Formula, Case, Theory, Remark, Magnitude of the vacuum-level offset between the two faces [eV]
freestanding rutile-type TiO2 (P42/mnm) nanosheet with (110) faces and a thickness of 4 cation layers, "2×1 lateral supercell (A = 38 Å²), top and bottom surfaces each carrying 4 H2O", r2SCAN on r2SCAN+rVV10 geometries, not checked against measurements; some molecules are loosely bound and turn easily; sensitive to the arrangement of H, 0.00